| Compound | Symmetry | Case | Theory | Remark | Result |
|---|---|---|---|---|---|
| Ca/Hf co-substituted wurtzite Al0.67Sc0.33N with cation-site fractions of 2.08% Ca and 2.08% Hf | - | 0 GPa, Al30Sc16HfCaN48 quasirandom supercell, single configuration | r2SCAN+rVV10 | - | static k value perpendicular to the c-axis at fixed strain 9.61; static dielectric constant along c at fixed strain 13.37 |
| cubic N1 Ta1 | No. 225 | C randomly substituted for N, 24% of N sites, equivalent to 12.0 per 100 total lattice sites | LDA on PBEsol geometries | the perfect host distorts too | density of states at the Fermi level 0.32 states/(eV atom) |
| Si(100)(2×1)-F, one F atop each dimer atom | - | etch step (*Ge)2SiF2 → the surface without it + SiF2(g) (SiF2 leaving; once the site has reacted with 1 F2; Ge in place of two of the site's Si neighbours), 1.18 nm² surface cell | r2SCAN+rVV10 | this method missed its lab check on barriers; a higher saddle may lie on the way; the saddle covers only part of the step | activation barrier 2.65 eV; backward barrier from the adsorbed product state 0.21 eV; overall barrier height with desorption, max(E_j − E_i) for state j after state i 2.97 eV |
| zinc-blende SiGe | - | Si-site vacancy, an ordered alloy, charge -2, spin 1, about C3v symmetry, nucleus: Si with 4 Ge at 2.40 to 2.44 Å, 4.45 Å from the atom with the most spin, mean of 3 alike | DD-PBE0 on HSE06 geometries | the ground state is unsure; rough, as it's sensitive to the k-mesh; the isotropic part lacks core polarization | ²⁹Si isotropic hyperfine coupling constant -4.68 MHz; axial component b of the ²⁹Si hyperfine tensor (A∥ = a + 2b) -1.09 MHz |
| the Lu-rich antiphase boundary on (1 0 0) with displacement vector 1/2[1 -1 0] in L12 Al3Lu | - | - | PBEsol + Landauer transport | the same calculation in r2SCAN missed its lab check on pure metals' clean boundaries | resistance–area product (RA) 2.50 fΩ m²; mean electron reflection probability 60.1 %; Landauer conductance per unit cross-sectional area 0.2402 ×10¹⁵ S/m² |
| decomposition of surface-bound CF2O to surface-bound CFO and fluorine adatom on Rh(111) | - | - | harmonic transition-state theory on RPBE//rev-vdW-DF2 | no saddle was found on the path | 300 °C reverse rate constant per site at unit coverages, log10(k/s⁻¹) 7.1; base-10 logarithm of the reactive sticking coefficient at 300 °C -7.1 |
| Cd-substituted wurtzite ZnO (8.33% cation-site substitution) | - | 0 GPa, Zn44Cd4O48 quasirandom supercell, single configuration | r2SCAN+rVV10 | not checked against measurements | static k value perpendicular to the c-axis at fixed strain 9.04; static dielectric constant along c at fixed strain 9.86 |
| one Sc atom on free-standing graphene with a 21.8° tilt boundary of pentagons and heptagons | - | - | rev-vdW-DF2 on r2SCAN+rVV10 geometries | the same calculation in r2SCAN+rVV10 missed its lab check | E_b at the lowest-energy site, relative to the free atom (positive = bound) 2.59 eV; energy at the top of the pass-through barrier, relative to the atom far from the sheet 3.08 eV; ΔE at the most stable site, relative to an adatom on the defect-free sheet -1.04 eV; relative energy of the pass-through transition state (zero: adatom on pristine sheet) 4.63 eV |